DFT results

CuGeAsS [R3m] by HSE06 hybrid DFT => calculated E_gap 0.45 eV
Hf7TiO16 [P-1] by HSE06 hybrid DFT => calculated E_gap 4.57 eV
RbCOF3 [P21/c] by HSE06+D3 => calculated E_gap 8.25 eV
CaMg3Si4O12 [C2] by HSE06 hybrid DFT => calculated E_gap 6.70 eV